DFT results

Calculations on CoNa2O3 (space group Cmc2_1) with DFT-r2SCAN yield a mass density of 3.03 g/cm^3, a ΔE vs. competing phases of 17 meV per atom and a cohesive energy (E_coh) of 4.02 eV/atom.
Calculations on Be2Ir2La (space group I4/mmm) with DFT-r2SCAN yield a mass density of 11.21 g/cm^3, a ΔE vs. competing phases of 138 meV per atom, a cohesive energy (E_coh) of 5.70 eV/atom and a density of states at the Fermi level of 0.34 per eV per atom.